{"compound": "Sc2C3N6", "space_group": "C2/m, #12", "system": "V_C^{0} center (site 1 of 2), 33-atom cell, μi = μi(pure element)", "method": "r2SCAN meta-GGA", "E_form [eV]": 2.8}